Calculated properties

With HSE06, on optB86b-vdW's cells, we obtain for Zn2ScGaS5 [#160] a change in the HSE06 band gap for 1% of stretch in the plane of 37 meV.

Calculations on Zn2BeSe3 [#36] with HSE06, on r²SCAN+rVV10's cells yield a change in the HSE06 band gap for 1% of stretch in the plane of -27 meV.

With HSE06, on r²SCAN+rVV10's cells, we obtain for Rb2HfW3O12 [#166] a change in the HSE06 band gap for 1% of stretch in the plane of -34 meV.